Relaxed structures from a DFT study of F on O's site next to Y on Ge's site in GeO2 (P3121)

They can include metastable forms and reference structures, such as a clean host or a free molecule. Learned potentials proposed many of the starting structures, and made any amorphous part.

A periodic cell (FGe41O83Y, charge +1, net moment 1 μB), relaxed in HSE06:
126
Lattice="-2.533 4.3873 -11.3955 12.6649 -4.3873 0 -10.1319 -8.7745 0" pbc="T T T"
Ge 1.319 -6.491 -11.383
Ge -1.153 -2.06 -11.385
Ge -3.762 -6.317 -11.331
O -9.346 -4.946 -10.957
O 0.674 -4.968 -10.877
O -4.367 -4.759 -10.864
O -1.742 -0.506 -10.862
O 3.305 -0.477 -10.875
O -6.845 -0.423 -10.873
O 8.288 -0.086 -10.623
O -3.589 1.424 -10.211
O 1.335 -7.609 -10.059
O -1.254 -3.129 -10.017
O 3.81 -3.076 -10.027
O -6.362 -3.031 -10.026
O 1.336 1.273 -10.042
O -3.983 -7.312 -9.918
Ge -10.237 -4.465 -9.53
Ge -0.246 -4.439 -9.486
Ge 4.851 -4.361 -9.496
Ge -5.331 -4.32 -9.476
Ge -2.716 0.002 -9.523
Ge 2.364 -0.024 -9.484
Ge 7.201 0.178 -9.345
O 3.831 -5.672 -8.967
O -3.799 -1.233 -8.966
O -1.164 3.037 -8.999
O -1.268 -5.713 -8.904
O -6.363 -5.6 -8.905
O 1.326 -1.301 -8.93
O 6.233 -1.201 -8.887
O -9.239 -3.968 -8.207
O 0.799 -3.955 -8.179
O 5.87 -3.893 -8.164
O 3.359 0.484 -8.152
O -4.308 -3.854 -8.144
O -1.807 0.493 -8.13
O -2.016 -8.219 -7.905
Ge 3.961 -6.794 -7.643
Ge -6.204 -6.742 -7.598
Ge 1.398 -2.427 -7.606
Ge -3.705 -2.323 -7.597
Ge 6.429 -2.348 -7.594
Ge -1.135 2.006 -7.595
Ge -1.205 -6.747 -7.501
O 0.441 -7.098 -7.058
O -7.073 -2.607 -7.09
O 8.087 -2.559 -7.091
O -4.571 -6.952 -7.048
O 3.02 -2.701 -7.034
O -2.069 -2.564 -7.049
O 0.482 1.717 -7.039
O 0.49 -10.493 -6.268
O 3.025 -6.251 -6.278
O -7.114 -6.194 -6.211
O 0.499 -1.793 -6.25
O 5.558 -1.845 -6.166
O -4.591 -1.692 -6.234
O -2.043 -6.029 -6.149
Ge 1.391 -6.469 -5.745
Ge -8.749 -6.423 -5.69
Ge 6.438 -6.358 -5.707
Ge -3.692 -6.338 -5.674
Ge 3.911 -2.061 -5.685
Ge -1.133 -2.011 -5.692
Ge 8.986 -1.961 -5.721
O 0.768 -4.921 -5.257
O 3.294 -9.28 -5.159
O -4.343 -4.816 -5.157
O 5.768 -4.839 -5.186
O 3.301 -0.506 -5.198
O -1.736 -9.217 -5.126
O -1.695 -0.484 -5.06
O -6.359 -3.063 -4.357
O 8.936 -3.057 -4.357
O -8.851 -7.517 -4.324
O -3.791 -7.462 -4.342
O 1.297 -7.506 -4.343
O -1.158 -3.112 -4.341
O 3.773 -3.104 -4.271
Ge -0.167 -4.453 -3.872
Ge -2.762 -8.752 -3.798
Ge 2.328 -8.789 -3.8
Ge -5.348 -4.368 -3.811
Ge 4.865 -4.394 -3.768
Ge 9.85 -4.419 -3.807
Ge 2.369 0.004 -3.834
O -6.365 -5.68 -3.286
O 8.766 -5.662 -3.301
O 6.361 -1.286 -3.252
O 1.329 -10.113 -3.244
O -1.207 -5.668 -3.223
O 3.828 -5.667 -3.203
O 1.389 -1.316 -3.187
O 1.004 -4.06 -2.604
O -6.779 -8.322 -2.479
O 5.945 -3.933 -2.485
O -1.785 -8.291 -2.432
O 3.31 -8.336 -2.44
O -4.368 -3.932 -2.447
O 10.829 -3.947 -2.362
Ge 1.877 -2.652 -2.198
Ge -6.232 -6.762 -1.931
Ge -1.16 -6.773 -1.875
Ge 3.924 -6.803 -1.882
Ge -3.711 -2.402 -1.947
Ge 6.527 -2.395 -1.92
Ge 1.262 -11.11 -1.844
O 3.424 -2.787 -1.486
O -2.06 -2.472 -1.526
O 8.16 -2.607 -1.368
O 0.469 -7.055 -1.339
O 5.551 -7.053 -1.349
O -4.617 -6.979 -1.347
O 2.792 -11.693 -1.169
F 1.049 -2.115 -0.682
Y -0.87 -1.032 -0.689
O -7.243 -6.185 -0.635
O 8.077 -6.154 -0.573
O -4.419 -10.556 -0.495
O 0.405 -10.428 -0.509
O 3.013 -6.205 -0.523
O -2.067 -6.12 -0.539
Ge 6.462 -6.4 -0.01
Ge -3.705 -6.349 -0.001
Ge 4.079 -2.059 -0.006

A periodic cell (FGe41O83Y), relaxed in HSE06:
126
Lattice="-2.533 4.3873 -11.3955 12.6649 -4.3873 0 -10.1319 -8.7745 0" pbc="T T T"
Ge -3.705 -6.334 -11.356
Ge -6.24 -2.01 -11.393
Y -3.578 2.525 -11.387
Ge -1.156 -1.987 -11.348
O -9.323 -4.92 -10.907
O -4.334 -4.777 -10.885
O -6.871 -0.479 -10.881
O 3.35 -0.465 -10.87
O 0.774 -4.916 -10.823
O -1.795 -0.476 -10.784
O 8.299 -0.085 -10.724
O 1.288 -7.599 -10.086
O 3.818 -3.083 -10.057
O 1.334 1.261 -10.074
O -6.34 -3.08 -10.019
O -1.207 -3.098 -10.008
O -3.94 -7.299 -9.92
O -3.779 1.213 -9.81
Ge -10.311 -4.466 -9.536
Ge -5.314 -4.385 -9.496
Ge -0.203 -4.407 -9.474
Ge 4.84 -4.378 -9.511
Ge 2.364 -0.028 -9.507
Ge -2.785 -0.086 -9.373
Ge 7.268 0.19 -9.401
O -1.211 2.98 -9.058
O -6.361 -5.674 -8.969
O 3.796 -5.661 -8.959
O 1.338 -1.321 -8.974
O -1.249 -5.675 -8.912
O -3.732 -1.465 -8.905
O 6.326 -1.218 -8.944
O -9.356 -3.95 -8.18
O 5.861 -3.898 -8.186
O -4.336 -4.02 -8.096
O 0.804 -3.938 -8.13
O -1.695 0.352 -8.06
O 3.319 0.468 -8.139
O -1.953 -8.206 -7.954
Ge -6.217 -6.76 -7.612
Ge 3.9 -6.788 -7.637
Ge 1.399 -2.393 -7.603
Ge 6.487 -2.366 -7.647
Ge -1.155 1.942 -7.631
Ge -1.2 -6.714 -7.514
Ge -3.696 -2.508 -7.524
O -7.126 -2.621 -7.112
O 8.099 -2.617 -7.055
O 0.496 1.802 -7.102
O -4.595 -7.005 -7.041
O 0.441 -7.016 -7.024
O -2.069 -2.736 -6.961
O 3.023 -2.635 -7.03
O 3.012 -6.209 -6.254
O -7.121 -6.13 -6.256
O 0.471 -1.73 -6.287
O 10.624 -1.737 -6.307
O -2.074 -6.023 -6.171
O -4.613 -1.839 -6.201
O 5.606 -1.816 -6.241
Ge -8.758 -6.367 -5.731
Ge -3.712 -6.359 -5.685
Ge 1.384 -6.419 -5.69
Ge 6.396 -6.418 -5.715
Ge -1.136 -2.005 -5.686
Ge 3.971 -1.996 -5.719
Ge 9.002 -1.979 -5.715
O 5.797 -4.874 -5.184
O -4.388 -4.85 -5.161
O 3.456 -0.403 -5.232
O -1.709 -9.215 -5.147
O 3.293 -9.246 -5.135
O 0.812 -4.869 -5.145
O -1.758 -0.484 -5.125
O -8.829 -7.51 -4.408
O -6.464 -3.143 -4.388
O 8.926 -3.06 -4.351
O -3.763 -7.468 -4.339
O 1.281 -7.494 -4.324
O -1.143 -3.064 -4.305
O 3.848 -3.055 -4.319
Ge 2.422 0.046 -3.914
Ge -2.72 -8.753 -3.808
Ge 2.304 -8.788 -3.774
Ge -5.419 -4.414 -3.828
Ge -0.175 -4.397 -3.792
Ge 4.878 -4.374 -3.795
Ge 9.876 -4.406 -3.794
O 1.499 -1.38 -3.477
O -6.392 -5.752 -3.285
O 8.778 -5.663 -3.321
O 6.396 -1.282 -3.263
O 1.293 -10.095 -3.239
O -1.202 -5.654 -3.203
O 3.805 -5.616 -3.217
O -6.832 -8.34 -2.464
O -4.474 -3.932 -2.466
O 0.904 -3.938 -2.467
O 5.928 -3.918 -2.483
O -1.742 -8.289 -2.445
O 3.29 -8.283 -2.43
O 10.858 -3.943 -2.413
Ge 1.813 -2.505 -2.225
Ge -3.725 -2.429 -2.001
Ge 1.317 -11.171 -1.864
Ge -6.234 -6.799 -1.901
Ge -1.145 -6.768 -1.861
Ge 3.893 -6.745 -1.887
Ge 6.534 -2.388 -1.925
O -2.107 -2.671 -1.565
O 3.324 -2.731 -1.459
O -4.603 -7.032 -1.357
O 5.526 -7.001 -1.364
O 8.157 -2.618 -1.362
O 2.953 -11.46 -1.333
O 0.482 -7.008 -1.31
F 0.976 -1.691 -0.857
O 8.091 -6.176 -0.597
O -4.447 -10.533 -0.529
O 0.458 -10.467 -0.522
O -7.152 -6.203 -0.55
O -2.075 -6.148 -0.53
O 2.999 -6.119 -0.529
Ge 3.884 -10.835 0.001
Ge 6.474 -6.395 -0.031
Ge 4.059 -2.034 -0.01

A periodic cell (FGe41O83Y, charge -2), relaxed in HSE06:
126
Lattice="-2.533 4.3873 -11.3955 12.6649 -4.3873 0 -10.1319 -8.7745 0" pbc="T T T"
Ge 1.514 -6.391 -11.387
Ge 3.913 -2.049 -11.384
Ge -3.68 2.297 -11.323
O -9.429 -4.864 -10.967
O 0.693 -4.797 -10.949
O -1.758 -0.44 -10.864
O -4.27 -4.888 -10.835
O 8.347 -0.569 -10.786
O -6.821 -0.487 -10.806
O 3.356 -0.502 -10.83
O -3.831 -7.57 -10.117
O -6.309 -3.127 -10.072
O 1.334 1.295 -10.084
O 3.795 -3.145 -10.035
O -1.236 -3.007 -10.024
O -3.832 1.16 -10.014
Ge -0.235 -4.371 -9.563
Ge -5.295 -4.417 -9.509
Ge 4.817 -4.434 -9.466
Y -10.785 -4.213 -9.486
Ge -2.759 -0.1 -9.474
Ge 7.322 -0.051 -9.472
Ge 2.338 0.017 -9.512
F -0.098 -7.598 -9.347
O -6.325 -5.708 -8.98
O -3.779 -1.443 -9.033
O 6.292 -1.368 -8.975
O 1.295 -1.265 -8.962
O 3.82 -5.733 -8.909
O -1.38 -5.475 -8.858
O -1.559 2.765 -8.893
O 0.802 -3.913 -8.21
O -4.363 -3.964 -8.105
O 5.787 -3.945 -8.098
O 3.323 0.463 -8.14
O -2.069 -8.281 -8.002
O -1.841 0.186 -8.018
O -9.417 -3.881 -7.937
Ge -1.063 -6.838 -7.793
Ge -6.24 -6.76 -7.593
Ge -3.679 -2.445 -7.612
Ge 1.363 -2.387 -7.631
Ge 6.402 -2.405 -7.583
Ge 3.923 -6.788 -7.492
Ge -1.266 1.783 -7.549
O 0.551 -6.982 -7.076
O 2.992 -2.604 -7.054
O 0.409 1.65 -7.055
O -4.609 -6.96 -7.049
O -2.063 -2.704 -7.034
O -7.068 -2.559 -7.023
O 8.033 -2.642 -7.032
O -1.918 -6.234 -6.317
O -7.206 -6.134 -6.29
O 0.455 -1.778 -6.267
O -4.528 -1.71 -6.275
O 3.048 -6.026 -6.167
O 5.515 -1.75 -6.233
O 10.599 -2.004 -6.106
Ge -3.547 -6.378 -5.79
Ge -8.833 -6.416 -5.741
Ge 1.397 -6.339 -5.703
Ge 6.519 -6.344 -5.69
Ge -1.172 -2.018 -5.706
Ge 3.879 -1.989 -5.69
Ge 8.937 -2.096 -5.643
O 3.228 -9.283 -5.156
O -4.083 -4.805 -5.223
O -1.709 -9.306 -5.106
O 0.777 -4.811 -5.141
O 5.907 -4.821 -5.123
O -1.772 -0.493 -5.131
O 3.268 -0.469 -5.128
O -8.89 -7.497 -4.373
O -3.704 -7.458 -4.416
O 1.276 -7.439 -4.354
O -6.171 -3.082 -4.363
O 3.819 -3.102 -4.352
O 8.776 -3.214 -4.315
O -1.243 -3.075 -4.321
Ge -5.137 -4.404 -3.898
Ge -2.737 -8.759 -3.815
Ge 2.257 -8.768 -3.808
Ge -0.216 -4.368 -3.786
Ge 4.863 -4.375 -3.8
Ge 9.913 -4.412 -3.763
Ge 2.29 0.037 -3.767
O -6.115 -5.769 -3.5
O -1.244 -5.663 -3.251
O 3.856 -5.682 -3.274
O 6.346 -1.262 -3.268
O 1.173 -9.991 -3.226
O 8.929 -5.735 -3.21
O 1.29 -1.267 -3.192
O 3.293 -8.281 -2.496
O -6.826 -8.221 -2.464
O -4.237 -3.979 -2.459
O 5.852 -3.899 -2.452
O -1.775 -8.287 -2.437
O 0.758 -3.9 -2.421
O 10.902 -3.881 -2.443
Ge -6.222 -6.65 -1.99
Ge 1.423 -11.118 -1.901
Ge -1.161 -6.756 -1.898
Ge 3.916 -6.777 -1.917
Ge -3.654 -2.453 -1.871
Ge 1.401 -2.383 -1.854
Ge 6.459 -2.362 -1.917
O 3.068 -11.268 -1.484
O -4.615 -6.988 -1.369
O 0.473 -6.991 -1.358
O 5.552 -6.983 -1.376
O 3.035 -2.685 -1.37
O 8.106 -2.589 -1.411
O -2.026 -2.684 -1.315
O -7.154 -5.731 -0.886
O -2.074 -6.138 -0.552
O 3.012 -6.108 -0.587
O 0.497 -10.572 -0.517
O 8.09 -6.237 -0.523
O 0.475 -1.787 -0.489
O 5.581 -1.777 -0.548
Ge -1.14 -10.807 -0.016
Ge -3.71 -6.4 -0.012
Ge 1.393 -6.361 -0.014
Ge 3.915 -1.947 -0.025

A periodic cell (FGe41O83Y, charge +1, net moment 1 μB), relaxed in DD-r2SCAN (33.9% exact exchange):
126
Lattice="-2.4979 4.3265 -11.2657 12.4895 -4.3265 0 -9.9916 -8.653 0" pbc="T T T"
Ge 1.306 -6.382 -11.257
Ge -1.131 -2.024 -11.256
Ge -6.139 -1.919 -11.261
Ge -3.701 -6.213 -11.195
O -9.221 -4.87 -10.836
O 0.657 -4.882 -10.751
O -1.733 -0.488 -10.753
O 3.254 -0.458 -10.759
O -4.322 -4.676 -10.738
O -6.751 -0.397 -10.747
O 8.146 -0.049 -10.55
O -3.558 1.439 -10.07
O 1.299 -7.505 -9.957
O -1.255 -3.074 -9.896
O -6.29 -2.973 -9.9
O 3.748 -3.018 -9.907
O 1.309 1.262 -9.92
O -3.942 -7.195 -9.795
Ge -10.108 -4.406 -9.421
Ge -0.269 -4.381 -9.374
Ge -5.28 -4.261 -9.361
Ge 4.767 -4.299 -9.384
Ge -2.697 0.008 -9.424
Ge 2.318 -0.034 -9.375
Ge 7.085 0.165 -9.259
O 3.77 -5.613 -8.876
O -3.765 -1.222 -8.877
O -1.156 2.978 -8.901
O -1.27 -5.657 -8.812
O -6.296 -5.534 -8.8
O 1.297 -1.305 -8.831
O 6.133 -1.205 -8.804
O -9.121 -3.926 -8.104
O 0.764 -3.92 -8.072
O 5.765 -3.852 -8.051
O 3.306 0.455 -8.051
O -4.262 -3.81 -8.041
O -1.79 0.469 -8.039
O -1.982 -8.143 -7.833
Ge 3.917 -6.71 -7.555
Ge -6.116 -6.666 -7.507
Ge 1.38 -2.413 -7.513
Ge -3.649 -2.294 -7.516
Ge 6.333 -2.32 -7.504
Ge -1.115 1.96 -7.506
Ge -1.185 -6.685 -7.424
O 0.453 -7.005 -6.993
O -4.494 -6.854 -6.97
O 2.99 -2.676 -6.953
O -6.956 -2.572 -7.008
O -2.025 -2.522 -6.984
O 7.978 -2.519 -7.015
O 0.488 1.686 -6.955
O 0.492 -10.35 -6.191
O 2.999 -6.153 -6.205
O 0.508 -1.772 -6.163
O -4.507 -1.654 -6.16
O -7.002 -6.123 -6.123
O -1.997 -5.968 -6.076
O 5.479 -1.795 -6.092
Ge 1.376 -6.357 -5.689
Ge 8.859 -1.917 -5.657
Ge -8.626 -6.327 -5.614
Ge -3.636 -6.237 -5.605
Ge 6.362 -6.248 -5.64
Ge -1.117 -1.966 -5.629
Ge 3.85 -2.024 -5.611
O 0.737 -4.83 -5.216
O -1.729 -9.069 -5.073
O 3.239 -9.134 -5.108
O -4.281 -4.727 -5.101
O 5.679 -4.749 -5.133
O 3.199 -0.506 -5.123
O -1.684 -0.456 -5.014
O 1.274 -7.369 -4.291
O -3.757 -7.342 -4.279
O -1.163 -3.057 -4.292
O -6.265 -2.993 -4.293
O 8.786 -3.003 -4.306
O -8.754 -7.395 -4.249
O 3.705 -3.052 -4.207
Ge 2.279 -8.653 -3.761
Ge -0.19 -4.393 -3.834
Ge -5.272 -4.293 -3.758
Ge 9.7 -4.347 -3.764
Ge 2.294 0 -3.76
Ge -2.747 -8.63 -3.75
Ge 4.787 -4.334 -3.719
O 8.657 -5.6 -3.254
O 1.281 -9.96 -3.219
O -6.276 -5.599 -3.248
O -1.205 -5.61 -3.195
O 3.769 -5.605 -3.166
O 6.26 -1.286 -3.216
O 1.329 -1.291 -3.07
O 0.988 -4.031 -2.587
O -6.689 -8.213 -2.441
O -1.775 -8.194 -2.392
O 3.258 -8.238 -2.406
O -4.289 -3.887 -2.406
O 5.865 -3.899 -2.447
O 10.674 -3.88 -2.342
Ge 1.851 -2.649 -2.148
Ge -6.131 -6.671 -1.908
Ge -1.138 -6.695 -1.852
Ge 3.883 -6.726 -1.856
Ge -3.616 -2.38 -1.909
Ge 6.45 -2.379 -1.894
Ge 1.238 -10.941 -1.828
O 3.399 -2.75 -1.472
O -1.974 -2.444 -1.513
O 8.072 -2.569 -1.355
O 0.482 -6.962 -1.335
O 5.501 -6.958 -1.34
O -4.53 -6.878 -1.334
O 2.765 -11.511 -1.174
Y -0.79 -0.987 -0.694
O -7.122 -6.096 -0.617
O 7.999 -6.071 -0.552
F 1.062 -2.168 -0.621
O -4.334 -10.416 -0.477
O 0.414 -10.256 -0.494
O 2.991 -6.124 -0.506
O -2.015 -6.037 -0.52
Ge 6.392 -6.299 -0.011
Ge 4.034 -2.025 -0.001

A periodic cell (FGe41O83Y), relaxed in DD-r2SCAN (33.9% exact exchange):
126
Lattice="-2.4979 4.3265 -11.2657 12.4895 -4.3265 0 -9.9916 -8.653 0" pbc="T T T"
Ge -6.148 -1.973 -11.263
Ge -3.636 -6.23 -11.224
Ge -1.136 -1.924 -11.217
Y -3.488 2.494 -11.247
O -9.186 -4.835 -10.785
O -4.276 -4.694 -10.763
O -6.79 -0.462 -10.765
O 3.313 -0.441 -10.757
O 0.758 -4.822 -10.705
O -1.8 -0.434 -10.67
O 8.175 -0.062 -10.624
O 1.266 -7.476 -9.971
O 1.307 1.251 -9.966
O -6.266 -3.028 -9.899
O -1.195 -3.022 -9.887
O 3.76 -3.024 -9.937
O -3.889 -7.184 -9.802
O -3.789 1.203 -9.668
Ge -10.18 -4.404 -9.432
Ge -5.257 -4.329 -9.389
Ge -0.218 -4.336 -9.368
Ge 4.756 -4.32 -9.401
Ge 2.322 -0.031 -9.409
Ge -2.79 -0.085 -9.265
Ge 7.156 0.182 -9.301
O -1.214 2.923 -8.98
O -6.288 -5.615 -8.878
O 3.732 -5.601 -8.861
O 1.316 -1.324 -8.891
O 6.232 -1.217 -8.85
O -1.246 -5.603 -8.824
O -3.699 -1.472 -8.815
O -9.245 -3.912 -8.074
O 5.771 -3.863 -8.085
O -4.287 -3.99 -7.995
O 0.78 -3.896 -8.028
O -1.698 0.335 -7.97
O 3.261 0.443 -8.044
O -1.917 -8.112 -7.874
Ge 6.411 -2.35 -7.564
Ge -1.142 1.906 -7.555
Ge -6.128 -6.681 -7.528
Ge 3.849 -6.708 -7.545
Ge 1.39 -2.37 -7.521
Ge -1.176 -6.632 -7.437
Ge -3.64 -2.495 -7.439
O -4.519 -6.912 -6.966
O 0.453 -6.907 -6.955
O -7.015 -2.592 -7.031
O 3 -2.597 -6.955
O 8.005 -2.588 -6.968
O 0.497 1.786 -7.042
O -2.02 -2.694 -6.897
O 0.5 -10.36 -6.235
O 2.986 -6.116 -6.173
O -7.014 -6.039 -6.186
O 5.549 -1.784 -6.17
O 0.483 -1.689 -6.221
O -2.032 -5.943 -6.104
O -4.532 -1.814 -6.127
Ge -8.641 -6.256 -5.676
Ge 6.315 -6.314 -5.65
Ge 3.928 -1.948 -5.656
Ge -3.657 -6.256 -5.623
Ge 1.368 -6.304 -5.624
Ge -1.112 -1.953 -5.631
Ge 8.887 -1.936 -5.642
O 3.403 -0.373 -5.181
O -1.691 -9.066 -5.092
O 3.235 -9.092 -5.086
O -4.337 -4.763 -5.113
O 0.79 -4.773 -5.089
O 5.711 -4.785 -5.136
O -1.744 -0.451 -5.082
O -8.726 -7.385 -4.364
O 1.248 -7.365 -4.268
O -3.72 -7.343 -4.281
O -6.378 -3.074 -4.323
O -1.139 -2.996 -4.259
O 3.791 -2.988 -4.263
O 8.798 -2.999 -4.284
Ge 2.368 0.055 -3.878
Ge -2.696 -8.625 -3.762
Ge -5.355 -4.348 -3.783
Ge 4.803 -4.305 -3.753
Ge 2.254 -8.655 -3.732
Ge -0.192 -4.321 -3.743
Ge 9.733 -4.342 -3.747
O 1.471 -1.369 -3.456
O -6.309 -5.683 -3.256
O 8.671 -5.608 -3.28
O 1.264 -9.961 -3.21
O -1.197 -5.579 -3.171
O 3.745 -5.539 -3.185
O 6.303 -1.275 -3.23
O 5.853 -3.878 -2.453
O -6.753 -8.235 -2.435
O -1.723 -8.183 -2.409
O 3.233 -8.17 -2.396
O -4.405 -3.899 -2.432
O 0.89 -3.885 -2.435
O 10.714 -3.9 -2.381
Ge 1.809 -2.475 -2.214
Ge -3.64 -2.421 -1.971
Ge -6.138 -6.716 -1.882
Ge 3.846 -6.651 -1.862
Ge 6.464 -2.366 -1.903
Ge 1.31 -11.02 -1.843
Ge -1.121 -6.678 -1.839
O -2.03 -2.667 -1.556
O 3.311 -2.684 -1.459
O 5.467 -6.898 -1.354
O 8.075 -2.58 -1.351
O 2.937 -11.288 -1.33
O -4.521 -6.942 -1.35
O 0.496 -6.894 -1.301
F 1.015 -1.65 -0.854
O 8.014 -6.103 -0.582
O -4.356 -10.387 -0.515
O 0.477 -10.308 -0.51
O -7.029 -6.11 -0.538
O -2.029 -6.062 -0.513
O 2.973 -6.01 -0.517
Ge 3.842 -10.661 0
Ge 6.405 -6.295 -0.033
Ge 4.019 -1.991 -0.014

A periodic cell (FGe41O83Y, charge -2), relaxed in DD-r2SCAN (33.9% exact exchange):
126
Lattice="-2.4979 4.3265 -11.2657 12.4895 -4.3265 0 -9.9916 -8.653 0" pbc="T T T"
Ge 1.488 -6.27 -11.251
Ge 3.853 -2.013 -11.242
Ge -3.635 2.278 -11.182
O -9.285 -4.747 -10.842
O 0.651 -4.704 -10.832
O -4.223 -4.797 -10.713
O 8.193 -0.552 -10.662
O -6.749 -0.462 -10.679
O 3.295 -0.481 -10.701
O -1.757 -0.405 -10.739
O -3.803 -7.443 -9.981
O 1.296 1.301 -9.958
O -6.238 -3.065 -9.944
O 3.711 -3.097 -9.906
O -1.239 -2.935 -9.895
O -3.813 1.156 -9.886
Ge -5.243 -4.351 -9.394
Ge -0.267 -4.301 -9.449
Y -10.656 -4.128 -9.365
Ge -2.751 -0.093 -9.358
Ge 7.183 -0.051 -9.353
Ge 2.28 0.024 -9.397
F -0.163 -7.504 -9.257
Ge 4.718 -4.381 -9.347
O -6.252 -5.642 -8.882
O -3.746 -1.434 -8.925
O 6.171 -1.365 -8.867
O 1.256 -1.256 -8.863
O 3.752 -5.689 -8.805
O -1.397 -5.404 -8.762
O -1.569 2.716 -8.81
O 0.772 -3.872 -8.111
O -4.318 -3.921 -7.998
O 5.679 -3.909 -7.986
O 3.253 0.449 -8.03
O -2.069 -8.181 -7.892
O -1.833 0.177 -7.917
O -9.271 -3.881 -7.811
Ge -1.067 -6.754 -7.708
Ge -6.159 -6.671 -7.499
Ge -3.626 -2.424 -7.516
Ge 1.342 -2.362 -7.542
Ge 6.304 -2.387 -7.486
Ge -1.25 1.758 -7.469
Ge 3.88 -6.727 -7.396
O -4.541 -6.857 -6.964
O 0.552 -6.877 -7.032
O -2.022 -2.668 -6.952
O 2.959 -2.563 -6.976
O 7.924 -2.609 -6.951
O 0.409 1.641 -6.986
O -6.948 -2.52 -6.94
O -1.88 -6.146 -6.233
O -7.102 -6.034 -6.208
O -4.447 -1.68 -6.186
O 0.46 -1.748 -6.185
O 3.012 -5.959 -6.092
O 5.444 -1.721 -6.144
O 10.458 -1.957 -6.04
Ge -8.72 -6.296 -5.679
Ge -3.499 -6.272 -5.715
Ge 1.367 -6.241 -5.652
Ge 6.435 -6.23 -5.614
Ge 8.813 -2.05 -5.576
Ge -1.154 -1.973 -5.634
Ge 3.819 -1.939 -5.618
O -4.043 -4.717 -5.161
O 3.161 -9.127 -5.089
O 0.748 -4.73 -5.097
O 5.808 -4.727 -5.065
O -1.761 -0.466 -5.07
O 3.201 -0.437 -5.07
O -1.705 -9.159 -5.048
O -8.799 -7.369 -4.324
O -3.666 -7.332 -4.348
O 1.216 -7.324 -4.312
O 8.647 -3.148 -4.254
O -6.1 -3.013 -4.295
O -1.237 -3.014 -4.257
O 3.741 -3.037 -4.289
Ge -2.722 -8.634 -3.762
Ge 2.185 -8.636 -3.758
Ge -5.091 -4.336 -3.846
Ge 4.77 -4.306 -3.75
Ge -0.227 -4.305 -3.742
Ge 9.759 -4.347 -3.709
Ge 2.223 0.05 -3.723
O -6.06 -5.69 -3.458
O 1.127 -9.864 -3.185
O 8.79 -5.663 -3.167
O -1.239 -5.592 -3.215
O 3.783 -5.611 -3.238
O 1.246 -1.254 -3.158
O 6.24 -1.255 -3.227
O 3.204 -8.164 -2.45
O -1.766 -8.183 -2.394
O -6.765 -8.107 -2.423
O -4.196 -3.939 -2.416
O 0.748 -3.857 -2.39
O 5.753 -3.856 -2.409
O 10.746 -3.838 -2.398
Ge -6.145 -6.56 -1.96
Ge 1.403 -10.969 -1.869
Ge -1.146 -6.668 -1.87
Ge 3.856 -6.687 -1.887
Ge 6.372 -2.339 -1.885
Ge -3.605 -2.431 -1.838
Ge 1.378 -2.351 -1.827
O 3.041 -11.091 -1.473
O -4.55 -6.885 -1.354
O 5.478 -6.885 -1.358
O 3.004 -2.619 -1.351
O 8.007 -2.552 -1.394
O 0.476 -6.884 -1.34
O -1.988 -2.649 -1.3
O -7.047 -5.632 -0.857
O 2.98 -6.005 -0.565
O -4.471 -10.402 -0.522
O 0.503 -10.428 -0.488
O 7.982 -6.154 -0.499
O -2.041 -6.044 -0.536
O 0.47 -1.755 -0.472
Ge -1.125 -10.641 -0.005
Ge -3.664 -6.294 -0.006
Ge 1.373 -6.244 -0.007
Ge 3.866 -1.889 -0.011
